La2Co in I4/mcm, (001) surface by r²SCAN → work function 2.9 eV
BaPtP (barium platinum phosphide) in No. 187, (11$\bar{2}$0) facet by r²SCAN → work function 3.0 eV
intermetallic SrLaPt in No. 63, (0 1 0) facet by PBE → work function 2.4 eV
Lu5Ir2 in C2/c, (100) surface by r²SCAN → work function 2.8 eV